Compound & Symmetry & Case & Method & Remark & Result \\
\hline
indium selenide (InSe) & - & Si incorporated on the In sublattice in a sheet, 1 in 18 & DFT (PBE) & - & lattice constant a 4.079 Å; height between the outermost atoms 5.431 Å; mean distance from the doped site to its 4 nearest neighbours 2.447 Å; change in area per atom 0.418 % \\
tetragonal GeSi₃O₈ & P-4, no. 81 & Ga incorporated on the Si sublattice (site 2 of 2), 1 in 6 & DFT (PBEsol) & doubtful: it includes the strain energy of another functional's geometry & substitution energy 5.42 eV \\
cubic magnesium cadmium oxide (Mg₃CdO₄) & P-43m, no. 215 & - & MACE-MPA-0 (machine-learned potential) & - & energy of formation -2.32 eV/atom \\
trigonal ZnAl₂ intermetallic & P-3m1, no. 164 & (10-10)-oriented surface, 14.5 Å film & DFT (PBE) & - & density of states within about 0.2 eV of the Fermi level 0.343 states/eV per atom \\
zinc-blende BP & F-43m & (110) surface, 11.2 Å film & DFT (PBEsol) & - & ionization energy 5.53 eV \\
cubic LiAg₂Cd intermetallic & Fm-3m, no. 225 & (110)-oriented surface, 4.6 Å film & PET-OMat-S (machine-learned potential) & - & surface energy 0.61 J/m2 \\
trigonal strontium gallium aluminum arsenide (SrGaAl₂As) & P3m1, no. 156 & (11-20)-oriented surface, 4.2 Å film & r2SCAN meta-GGA & - & ionization energy 4.02 eV \\
SnGe & R-3m & - & BLYP & doubtful: it includes the strain energy of another functional's geometry & energy of formation 0.12 eV/atom \\
hexagonal samarium telluride (SmTe) & P6₃/mmc, no. 194 & - & DFT-LDA & - & net moment 2.99 μB/atom \\
Ru3Al2Si & P-3m1 & - & PET-OMAD-S (machine-learned potential) & - & volume 12.8 Å³/atom \\
BiSbTe3 & - & sheet & revPBE+D3(BJ) & - & electron affinity 4.15 eV \\
orthorhombic titanium molybdenum nitride (TiMo₃N₂) & Imm2, no. 44 & (010)-oriented surface, 6.3 Å film & DFT (PBEsol) & - & work function 3.90 eV \\
cubic Ni₂CuZn intermetallic & Fm-3m, no. 225 & (110)-oriented surface, 4.0 Å film & DFT (PBEsol) & doubtful & density of states within about 0.2 eV of the Fermi level 0.961 states/eV per atom \\
Ni2GeSi & Pmn21 & (100) surface, 8.5 Å film & DFT (PBE) & - & mean distance to the nearest neighbour 2.295 Å; distance between the film's outermost nuclei 6.891 Å; shortest distance between two atoms 2.244 Å \\
trigonal TaW₂ intermetallic & P-3m1, no. 164 & (10-10)-oriented surface, 7.9 Å film & DFT (PBE) & - & mean distance to the nearest neighbour 2.617 Å; distance between the film's outermost nuclei 6.189 Å; shortest distance between two atoms 2.554 Å \\
HfTiSi2 & P21/m & (010) surface, 9.2 Å film & DFT (PBE) & - & density of states within about 0.2 eV of the Fermi level 0.467 states/eV per atom \\